Within DFT-PBEsol, Fe in an interstitial position in β-Si<sub>3</sub>N<sub>4</sub> (uncharged, 2 unpaired e⁻) (remark: rough, as an atom is too loosely held to be harmonic) is found to have an on-site spring constant k<sub>min</sub> of iron in the most compliant direction of 1.4 eV/Å², a middle eigenvalue of the on-site force-constant matrix of Fe of 1.4 eV/Å² and a maximum principal value of the onsite force-constant tensor Φ<sub>ii</sub> of the iron atom of 2.1 eV/Å².